According to DFT-r2SCAN, boron incorporated on the beryllium sublattice paired with interstitial hydrogen (B$_\text{Be}$–H$_\text{i}$) in alpha-BeO (charge -2, atom: O with 3 Be at 1.57 to 1.67 Å and 1 B at 1.59 Å, 1.6 Å from the defect) has a ground-state Bader charge of O of -1.69 e and a shift in the QTAIM atomic charge of O from its value in the defect-free crystal of 0.03 e. At the HSE06 on r2SCAN geometries level, an O atom (bonded to 1 Ga and 3 Zn; 3.26 Å from the defect) at an O vacancy holding two H (charge 0; as two H on metals; the missing O was bonded to 2 In, 1 Ga and 1 Zn; nearest metals In at 2.0 Å, In at 2.2 Å, Ga at 2.3 Å, Zn at 2.8 Å and Ga at 3.3 Å) in amorphous In-Ga-Zn-O (In:Ga:Zn = 3:1:2) (remark: such values missed their lab check; a learned potential made the glass; includes a lasting rearrangement of the glass) shows a NQCC C_Q for ¹⁷O of 1.58 MHz. At the HSE06 ΔSCF on r2SCAN+rVV10 geometries level, a surface N atom (bonded to 2 H and Hf, and to O of the adsorbate; donating an H bond to O; 0.8 Å above the adsorbate-free surface's top heavy atom) beside intact adsorbed O3 on aminated monoclinic HfO2(001), with 3.8 bridging NH2 and 3.8 bridging OH per nm² (coverage 0.95 per nm²) (remark: its lab check passed, but had no case like this; the surface is metastable, as it has a lower form; at best metastable, as a reacted form is lower; a bond of the surface opens) shows a N 1s BE (vs. E$_{vac}$ of the adsorbate-free surface, one-point calibration to experiment) of 405.56 eV. At the r2SCAN+rVV10 level, an In atom (in C2H6In; bonded to 2 C, and to 2 O of the surface) of the adsorbed product of the step O-H* + InMe3 → O-InMe2* + CH4 on hydroxyl-covered m-ZrO$_{2}$($\bar{1}$11) with terminal OH at 2.3/nm², bridging OH at 2.3/nm² and H$_{2}$O at 2.3/nm² (coverage 0.75 per nm²) (remark: the product may have lower forms) shows a shortest In–C bond length of 2.15 Å, a longest In–C bond length of 2.16 Å, a shortest In–O bond length to the surface of 2.14 Å, a longest adsorbate–surface In–O bond of 2.21 Å and a height z (z = 0 at the top heavy atom of the adsorbate-free surface) of 1.2 Å. At the HSE06 on r2SCAN geometries level, a Ga atom (bonded to 5 O; 3.87 Å from the defect) at an O vacancy holding two H (charge 0; as two H on metals; the missing O was bonded to 2 In and 2 Ga; nearest metals Ga at 1.6 Å, Ga at 1.9 Å, In at 2.9 Å, In at 3.4 Å and In at 3.5 Å) in amorphous In-Ga-Zn-O (In:Ga:Zn = 3:2:1) (remark: such values missed their lab check; a learned potential made the glass; includes a lasting rearrangement of the glass) shows a ⁷¹Ga QCC (C_Q) of -18.5 MHz. According to DFT-HSE06, an O vacancy in the near-interface region of SiO$_{2}$ on strained Si$_{0.75}$Ge$_{0.25}$(001) (matched to Si) (5.7 Å into the amorphous SiO2 from interface 1, total charge +1, reaction: Si-H-Si → Si-Si + H on a nearby anion) (remark: one path at one site in one model; the products have a lower arrangement; not checked against measurements) has a reverse energy barrier of 1.51 eV and a reaction energy, ΔE of 0.95 eV. At the optB88-vdW//rev-vdW-DF2 level, F* on Cl-precovered (3.1 nm⁻²) Ru/Si-terminated CsCl-type RuSi(110) (0.97 nm² cell) (remark: the same calculation in rev-vdW-DF2 missed its lab check on clean surfaces) shows an adsorption energy (negative values indicate binding) of -4.88 eV and a change in adsorption energy relative to the clean surface (positive = weaker binding) of -0.08 eV. According to HSE06 on r2SCAN geometries, a Ga atom (neighbours O at 1.83, 1.85 and 1.85 Å; nearest metal Ga at 2.81 Å; 3.41 Å from the defect) with the most spin in its sphere at an O vacancy holding one H (charge 0; as H on metal; the missing O was bonded to 2 Ga and 1 Zn; nearest metals Ga at 1.6 Å, Zn at 1.8 Å, Ga at 3.0 Å, Zn at 3.3 Å and Ga at 3.4 Å) in amorphous Ga-Zn oxide (Ga:Zn = 2:1) (remark: a learned potential made the glass; this form is never the stable one in HSE06) has a spin-up minus spin-down s-electron count in the atomic PAW sphere of 0.076 electrons, a l = 1 projected spin population in the atom's PAW augmentation sphere of 0.096 electrons and a d-orbital spin population in the atom's PAW sphere of 0.015 electrons. At the DFT-r2SCAN level, an In atom (bonded to 5 O; 3.17 Å from the defect) at interstitial H (charge -1; as a hydroxyl; nearest metals In at 2.5 Å, In at 2.7 Å, In at 2.9 Å, In at 2.9 Å and In at 3.1 Å) in amorphous In$_{2}$O$_{3}$ (a-In$_{2}$O$_{3}$) (remark: such values missed their lab check, which had only other elements; a learned potential made the glass; the structure isn't a minimum in HSE06; it may ionize in a larger cell; metals trap two of the electrons, and in HSE06 such forms are almost never as stable as charge +1) shows a C_Q (e²qQ/h) of ¹¹⁵In of -102 MHz and an EFG tensor asymmetry of 0.41. At the r2SCAN molecular dynamics level, the recoil ejection of SiH from the surface of initially clean Si(100)-p(2×2) (asymmetric dimers) with 0.8 HBr/nm² added (kick along the outward normal to the group SiH as a whole, which has 3 Si-Si bonds to the surface and whose Si lies 2.02 Å below the highest atom, 1.18 nm² cell at 0 K, one trajectory after a recoil of 8.174 eV) shows a SiH center-of-mass kinetic energy along the surface normal at 100.93 fs of 0.57 eV, a SiH center-of-mass kinetic energy along the surface normal at 127.48 fs of 0.41 eV, a SiH center-of-mass kinetic energy along the surface normal at 161.19 fs of 0.37 eV, a SiH center-of-mass kinetic energy along the surface normal at 198.42 fs of 0.17 eV and a SiH center-of-mass kinetic energy along the surface normal at 260.73 fs of 0.07 eV. According to r2SCAN on r2SCAN+rVV10 geometries, a surface N atom (bonded to H and Si, and to Si of the adsorbate; accepting an H bond from N, donating an H bond to N; 0.1 Å above the adsorbate-free surface's top heavy atom) beside the adsorbed product of the step N-H* + SiH(NMe2)3 → N-Si(NMe2)3* + H2 on (0001) surface of β-Si$_{3}$N$_{4}$ with NH$_{2}$ and NH coverages of 6.0 and 6.0 nm⁻² (coverage 0.67 per nm²) (remark: the product may have lower forms) has a ground-state Bader charge of N of -2.01 e and a net Bader charge of the core-ionized nitrogen atom, core-hole charge included of -1.59 e. According to r2SCAN+rVV10, the band of the symmetric Mo-O stretch of O bonded to Mo and Ti (one mode per cell) at the reacting site after the step MoO2Cl* → MoO2* + Cl* (earlier: MoO2Cl2 dissociates at its bond to Cl) on clean (101) surface of anatase TiO$_{2}$ (1.2 nm² cell) (remark: not checked against measurements; the product may have lower forms) has an infrared intensity I$_{⊥}$ (per cell, field perpendicular to the surface plane) of 91 km/mol.